DFT results

clean Mo(110), reaction AlMe2(OiPr) → AlMe2* + OiPr* (AlMe2(OiPr) = isopropoxodimethylaluminium), 1.12 nm² supercell by r2SCAN+rVV10 (remark: not checked against measurements; other bonds change too) => reaction energy with the products still adsorbed, referenced to the separated reactants -2.85 eV
amorphous Si3N4 with 4.3 NH2 and 4.3 NH per nm², reaction Mo(CO)6 → MoC6O6(NH2)* (in which the surface's Si-N bond parts, with what it took from the surface in brackets) at a full inhibitor layer of butanal (bound by butanal → C4H8O*; 0.9 per nm²), 1.16 nm² cell by HSE06-D3(BJ)//r2SCAN+rVV10 (remark: not checked against measurements; its edge-sharing tetrahedra may be unusually reactive; one patch of a glass that a learned potential made; the slab has a lower form) => reaction energy with the products still adsorbed, referenced to the separated reactants -0.64 eV
a-SiO2 with an OH site density of 4.1 sites/nm², reaction O-H* + Si2Cl6 → O-Si(SiCl3)Cl2* + HCl, 1.45 nm² supercell by r2SCAN+rVV10 (remark: not checked against measurements; one patch of a glass that a learned potential made; the slab has a lower form) => reaction energy with the products still adsorbed, referenced to the separated reactants -0.94 eV, energy of the separated products relative to the separated reactants -0.55 eV, product desorption energy 0.39 eV
decomposition of surface-bound CH2OH to surface-bound HCHO and hydrogen adatom on Ru(10-11) by r2SCAN+rVV10//rev-vdW-DF2 (remark: not checked against measurements) => reaction energy relative to isolated adsorbed species, without coadsorbate interactions -0.93 eV
CH3CHCH2* → CH3CHCH* + H* on Al/Co-terminated CoAl(110) by RPBE//rev-vdW-DF2 (remark: not checked against measurements) => reaction energy relative to isolated adsorbed species, without coadsorbate interactions -0.21 eV
a-Al2O3 with an OH site density of 7.2 sites/nm², reaction O-H* + MoO2Cl2 → O-MoO2Cl* + HCl at a full inhibitor layer of CF3COOH (bound by CF3COOH + OH* → C2O2F3* + H2O; 3.6 per nm²), 1.11 nm² supercell by optB88-vdW//r2SCAN+rVV10 (remark: not checked against measurements; one patch of a glass that a learned potential made; other bonds change too; the slab has a lower form) => reaction energy with the products still adsorbed, referenced to the separated reactants -0.15 eV, energy of the separated products relative to the separated reactants 0.14 eV
reaction NH3* + I* → NH2* + HI* on Si-terminated ZrSi2(021) (axes c < a < b) by r2SCAN+rVV10//rev-vdW-DF2 (remark: not checked against measurements) => reaction energy relative to isolated adsorbed species, without coadsorbate interactions 0.96 eV
iodine transfer from adsorbed SiH2I to the Si-terminated TiSi(210) surface (b < c < a setting) to form adsorbed SiH2 by rev-vdW-DF2 (remark: not checked against measurements) => reaction energy relative to isolated adsorbed species, without coadsorbate interactions -0.07 eV